DFT results

Within LAK on r2SCAN geometries, an O atom (bonded to 1 In and 3 Zn at 1.94 to 2.20 Å) in am-InGaZnO4 (quenched structure 5, no defects) (remark: such values missed their lab check; a learned potential made the glass) is found to have a ¹⁷O QCC (C_Q) of 3.24 MHz. An O atom (bonded to 2 In and 2 Zn; 3.02 Å from the defect) at an O vacancy holding one H (charge +1; as H on metal; the missing O was bonded to 3 In and 1 Zn; nearest metals In at 2.0 Å, In at 2.3 Å, In at 2.5 Å, Zn at 2.6 Å and Zn at 2.6 Å) in amorphous In-Zn oxide (In:Zn = 1:1) was studied in HSE06 on r2SCAN geometries (remark: such values missed their lab check; a learned potential made the glass), where its ¹⁷O QCC (C_Q) equals -2.20 MHz. Within r2SCAN with semicore states, an O atom (bonded to 3 In and 1 Ga at 1.92 to 2.35 Å) in amorphous In-Ga-Zn oxide (In:Ga:Zn = 4:1:1) (defect-free, quenched sample 3) (remark: such values missed their lab check; a learned potential made the glass) is found to have a ¹⁷O QCC (C_Q) of -2.74 MHz. An O atom (bonded to 2 Ga and 1 Zn; 3.42 Å from the defect) at an O vacancy holding one H (charge -1; as H on metal; the missing O was bonded to 2 Ga and 1 Zn; nearest metals Ga at 1.4 Å, Zn at 1.5 Å, Ga at 2.1 Å, Zn at 3.1 Å and Ga at 3.3 Å) in a-Ga-Zn-O (cation ratio Ga:Zn = 2:1) was studied in HSE06 on r2SCAN geometries (remark: such values missed their lab check; a learned potential made the glass; metals trap two of the electrons, and in HSE06 such forms are almost never as stable as charge +1), where its ¹⁷O QCC (C_Q) equals 5.67 MHz. An O atom (bonded to 2 Ga and 1 Zn; 3.03 Å from the defect) at an O vacancy holding one H (charge -1; as H on metal; the missing O was bonded to 3 Ga; nearest metals Ga at 1.8 Å, Ga at 1.9 Å, Ga at 2.3 Å, Zn at 3.1 Å and Zn at 3.2 Å) in amorphous Ga-Zn oxide (Ga:Zn = 1:1) was studied in HSE06 on r2SCAN geometries (remark: such values missed their lab check; a learned potential made the glass; metals trap two of the electrons, and in HSE06 such forms are almost never as stable as charge +1), where its ¹⁷O QCC (C_Q) equals 6.08 MHz. An O atom (bonded to 4 In; 2.97 Å from the defect) at an O vacancy (charge 0; the missing O was bonded to 1 In and 2 Ga; nearest metals Ga at 2.0 Å, In at 2.0 Å, Ga at 2.7 Å, Ga at 3.2 Å and In at 3.5 Å) in a-In-Ga-O (cation ratio In:Ga = 3:1) was studied in r2SCAN (remark: such values missed their lab check; a learned potential made the glass), where its ¹⁷O QCC (C_Q) equals 3.20 MHz and its asymmetry parameter of the nuclear quadrupole interaction equals 0.65. An O atom (bonded to 2 Ga and 2 Zn; to 1 Ga and 2 Zn without the defect; 2.65 Å from the defect) at interstitial H (charge -1; as H on metal; nearest metals Ga at 1.6 Å, Ga at 2.0 Å, Zn at 2.6 Å, Zn at 3.1 Å and In at 3.3 Å) in In-Ga-Zn oxide (amorphous, 2:1:3 metal atomic ratio) was studied in r2SCAN (remark: such values missed their lab check; a learned potential made the glass; usually not the lowest form at this charge), where its ¹⁷O QCC (C_Q) equals 3.42 MHz and its asymmetry parameter of the nuclear quadrupole interaction equals 0.63. An O atom (bonded to 3 Ga at 1.85 to 1.96 Å) in amorphous In-Ga oxide (In:Ga = 1:5) (defect-free, quenched sample 2) was studied in r2SCAN (remark: such values missed their lab check; a learned potential made the glass), where its ¹⁷O QCC (C_Q) equals 3.95 MHz and its asymmetry parameter of the nuclear quadrupole interaction equals 0.65. An O atom (bonded to 1 In, 1 Ga and 1 Zn; 3.77 Å from the defect) at an O vacancy (charge +2; the missing O was bonded to 1 In, 1 Ga and 1 Zn; nearest metals Ga at 1.9 Å, In at 2.1 Å, Zn at 2.3 Å, Zn at 3.2 Å and Zn at 3.3 Å) in In-Ga-Zn oxide (amorphous, 1:1:4 metal atomic ratio) was studied in LAK on r2SCAN geometries (remark: such values missed their lab check; a learned potential made the glass; includes a lasting rearrangement of the glass), where its ¹⁷O QCC (C_Q) equals 5.18 MHz. Within LAK on r2SCAN geometries, an O atom (bonded to 3 In; 3.85 Å from the defect) at interstitial H (charge +1; as a hydroxyl; nearest metals In at 2.5 Å, In at 2.6 Å, In at 2.7 Å, In at 2.8 Å and In at 3.0 Å) in amorphous In2O3 (remark: such values missed their lab check; a learned potential made the glass; the sign means little, as η is near 1) is found to have a ¹⁷O QCC (C_Q) of 3.74 MHz. An O atom (bonded to 3 Ga; 3.48 Å from the defect) at interstitial H (charge -1; as H on metal; nearest metals Ga at 1.5 Å, Ga at 2.9 Å, Ga at 2.9 Å, Ga at 3.0 Å and Ga at 3.3 Å) in amorphous Ga2O3 was studied in LAK on r2SCAN geometries (remark: such values missed their lab check; a learned potential made the glass; usually not the lowest form at this charge), where its ¹⁷O QCC (C_Q) equals 4.10 MHz. Within r2SCAN, an O atom (bonded to 2 In and 2 Ga; 2.82 Å from the defect) at an O vacancy (charge 0; the missing O was bonded to 1 In and 2 Ga; nearest metals Ga at 1.6 Å, In at 1.6 Å, Ga at 2.7 Å, Ga at 3.0 Å and In at 3.2 Å) in amorphous In-Ga oxide (In:Ga = 1:1) (remark: such values missed their lab check; a learned potential made the glass) is found to have a ¹⁷O QCC (C_Q) of -2.50 MHz and an asymmetry parameter of the nuclear quadrupole interaction of 0.58.